DFT results

r²SCAN+D3(BJ) predicts that rhombohedral COS (carbonyl sulfide) in R3m (remark: doubtful) has a lattice constant a of 6.084 Å. As measured, it has a = 6.21, c = 5.87 Å (F0_2, below 135 K).
r²SCAN+D3(BJ) predicts that NbMoS4 in R3m (at 1.5 GPa) has a lattice constant a of 3.238 Å, a lattice constant c of 35.44 Å, a density of 4.910 g/cm³, a mean distance to the nearest neighbour of 2.429 Å, a shortest distance from S to its first shell of neighbours of 2.411 Å and a longest distance from S to its first shell of neighbours of 2.448 Å.